Cu₃Rh₂Pt [P3m1, #156] (on the lattice of Ru3Rh2Pt) was studied in DFT-LDA, where its density of states within about 0.2 eV of the Fermi level equals 1.218 states/eV per atom and its largest spin moment on one atom equals 0.000 μB.
Within DFT-LDA, Ni₄HgSb [C2/m, #12] is found to have an energy of formation of 0.0 eV/atom.
Within r2SCAN meta-GGA, ZnHgSe₂ [Cm, #8] (+2% uniaxial strain along [001]) (remark: without LO-TO splitting) is found to have a top optical phonon of 202 cm-1.
Experiment gives unstrained NaCl (Fm-3m) a band gap of 9.0 eV. Within GW (G₀W₀@LDA), rock-salt NaCl [Fm-3m] (+0.8% biaxial strain in the (110) plane) is found to have a theoretical smallest direct gap of 8.030 eV.